transition-state theory on ωB97M-V//r²SCAN+rVV10 run on amorphous HfO2 film surface with an areal OH density of 6.7/nm², tetrakis(dimethylamido)hafnium adsorbed on a full inhibitor layer of butyltrihydroxysilane (bound by Si(nBu)(OH)3 + OH* → SiC4H11O3* + H2O; 4.2 per nm²), less one molecule per cell,, lateral cell area: 1.19 nm² (remark: not checked against measurements; one patch of a glass that a learned potential made; the reference layer relaxed to a lower form; with estimated vibrations) finished: Arrhenius activation energy E_a,des for desorption of the intact molecule, T = 250 °C = 0.94 eV, log10 of the molecular desorption rate constant in s⁻¹ at 150 °C = 7.9, log10 of the molecular desorption rate constant in s⁻¹ at 250 °C = 10.1, log10 of the molecular desorption rate constant in s⁻¹ at 350 °C = 11.5